Simulation summary

PET-MAD-S 1.6+D3(BJ) (machine-learned potential) run on Ca2Mg2PAsI2 (P2/m) (remark: doubtful: the cell and its end members may not have kept one structure) finished: mixing enthalpy with respect to P2/m Ca4PAsI2 and P2/m Mg4PAsI2 = -5.751 meV per atom